Simulation summary

Task: estimate the hybrid DFT (HSE06) result for KScS2 (P-3m1).
Answer: θ$_{D}$ from elastic constants 397.0 K

Task: estimate the DFT (PBEsol) result for VGa$_{3}$ (I4/mmm).
Answer: θ$_{D}$ from elastic constants 468.3 K